Simulation summary

Task: estimate the transition-state theory on HSE06-D3(BJ)//r2SCAN+rVV10 result for the reaction O-H* + SiH3Cl → O-SiH3* + HCl on amorphous Al2O3 with 7.2 OH per 100 Å² of surface (1.11 nm² slab cell, gas phase at 10 Pa) (remark: r2SCAN+rVV10 missed its lab check on sticking probabilities; a higher saddle may lie on the way; includes a surface proton's move; one patch of a glass that a learned potential made; other bonds change too; the saddle may be that of another motion; the slab has a lower form).
Answer: log10 of the net turnover frequency in s⁻¹ at 150 °C, neglecting competing reactions 3.5, log10 of the net turnover frequency in s⁻¹ at 250 °C, neglecting competing reactions 2.9, log10 of the net turnover frequency in s⁻¹ at 350 °C, neglecting competing reactions 2.4 and log10 of the net turnover frequency in s⁻¹ at 450 °C, neglecting competing reactions 2.1

Q: What does transition-state theory on optB88-vdW//r2SCAN+rVV10 give for the reaction [C5H7O2]* + HfCp(OMe)3 → OMe* + [C5H7O2]Hf(C5H5)(OMe)2 (HfCp(OMe)3 = (cyclopentadienyl)trimethoxohafnium) at a full inhibitor layer of acetylacetone (enol) (bound by Hacac + NH2* → C5H7O2* + NH3; 3.4 per nm²), less one molecule per cell, on amorphous Si3N4 surface with 4.3 NH2 nm⁻² and 4.3 NH nm⁻² (1.16 nm² slab cell, gas phase at 10 Pa) (remark: not checked against measurements; an unconfirmed saddle; its edge-sharing tetrahedra may be unusually reactive; one patch of a glass that a learned potential made; the slab has a lower form; with estimated vibrations)?
A: The log10 of the net turnover frequency in s⁻¹ at 150 °C, neglecting competing reactions is -26.3, the log10 of the net turnover frequency in s⁻¹ at 250 °C, neglecting competing reactions is -22.4 and the log10 of the net turnover frequency in s⁻¹ at 350 °C, neglecting competing reactions is -19.7.

Task: estimate the transition-state theory on optB88-vdW//r2SCAN+rVV10 result for the reaction Mo(CO)6 → Mo(CO)5* + CO at a full inhibitor layer of trimethoxy(propyl)silane (bound by Si(nPr)(OMe)3 + H* → SiC5H13O2* + CH4O; 2.8 per nm²), less one molecule per cell, on amorphous SiO2 with 4.1 OH per 100 Å² of surface (1.45 nm² slab cell, gas phase at 10 Pa) (remark: not checked against measurements; one patch of a glass that a learned potential made; the slab has a lower form; with estimated vibrations).
Answer: log10 of the net turnover frequency in s⁻¹ at 150 °C, neglecting competing reactions -4.5, log10 of the net turnover frequency in s⁻¹ at 250 °C, neglecting competing reactions -3.8 and log10 of the net turnover frequency in s⁻¹ at 350 °C, neglecting competing reactions -3.3

Q: What does transition-state theory on rev-vdW-DF2//r2SCAN+rVV10 give for the reaction Ru(C6H6)(chd) → Ru(chd)* + C6H6* (Ru(C6H6)(chd) = (benzene)(1,3-cyclohexadiene)ruthenium) at a full inhibitor layer of acetic acid (bound by AcOH → C2H3O2* + ½ H2; 5.6 per nm²) on clean TiN(100) (1.78 nm² slab cell, gas phase at 10 Pa) (remark: not checked against measurements; from a constrained structure, not a true saddle; the final products' energy is unknown; with estimated vibrations)?
A: The log10 of the net turnover frequency in s⁻¹ at 150 °C, neglecting competing reactions is -71.9, the log10 of the net turnover frequency in s⁻¹ at 250 °C, neglecting competing reactions is -58.3 and the log10 of the net turnover frequency in s⁻¹ at 350 °C, neglecting competing reactions is -49.1.